DFT results

[r²SCAN] rutile GeO₂ (P42/mnm) doped with Ta on 2.08% of the Ge sites (7.5×10²⁰ cm⁻³), periodic array of neutral dopants, at the undoped r2SCAN lattice, no spin-orbit coupling (remark: not checked against measurements; dopant states pin the Fermi level, so the carrier count is an estimate): mean energy of the lowest majority-spin Ta d level in the conduction band above the valence band edge = 2.96 eV, bottom of the lowest majority-spin Ta d level in the conduction band, above the valence band edge = 2.95 eV, top of the lowest spin-majority Ta d-derived band in the CB, measured from the VBM = 2.98 eV, occupancy f of the lowest Ta-d level in the CB (majority spin) = 85 %, Ta contribution to the lowest Ta d level in the conduction band, majority-spin channel = 74 %